HfO$_2$(001) (monoclinic, clean surface), ordered monolayer of the carboxylic acid C13H10O2 (R-COOH → RCOO* + H*, R = biphenyl-4-yl, H* on a surface anion), molecular coverage 2.53 nm⁻², 2 per periodic cell by BEEF-vdW on rev-vdW-DF2 geometries (remark: not checked against measurements; the surface may rebuild to a lower form; includes a rearrangement of the surface) -> reaction energy per molecule relative to the uncoated surface and gas-phase molecules (negative = favorable) -2.50 eV
carbon-doped oxide (SiCOH) with one CH3 per Si (amorphous Si$_{22}$C$_{22}$O$_{33}$H$_{66}$ model), reaction Si-CH3 + HBr → Si-Br + CH4 of one molecule with one Si-CH3 bond, at one 1.85 Å bond picked for a low product, with the attacked Si bonded to 2 O and 2 C, and the leaving C to 3 H and 1 Si at angles of 111°, 111° and 112° to the bond, at the transition state by r2SCAN+rVV10 (remark: the glass is a bond-switching model) -> net charge on the attacked Si by Bader partitioning 3.01 e, Bader charge on the leaving C atom -0.34 e, atoms-in-molecules (AIM) net charge of the molecule's bromine -0.72 e, Bader charge q(H) of the transferred atom 0.03 e
AlOs [#221], freestanding 0.21-nm-thick (110)-oriented thin film, conduction along [1$\bar{1}$0] at 300 K, thickness of 1 atomic plane by PBEsol on rescaled r2SCAN geometries (remark: not checked against measurements; the relaxation wasn't fully converged) -> ballistic conductance divided by width (G$_b$/W) 5.08 G₀/nm, ballistic conductance per unit cross-sectional area 1.86 ×10¹⁵ S/m², ballistic conductance per unit area relative to bulk 1.36, conductivity relative to bulk at the same constant relaxation time 1.49, majority-spin fraction of the ballistic conductance 41 %
MgCp2 adsorbed on hydroxylated β-Ga2O3(010), with 5.8 terminal OH and 5.8 bridging OH per nm², intact molecule, surface coverage 0.73 nm^-2 by rev-vdW-DF2//r2SCAN+rVV10 (remark: not checked against measurements; partly dissociated, with a bond stretched by over 18%) -> adsorption energy (negative if bound) -1.44 eV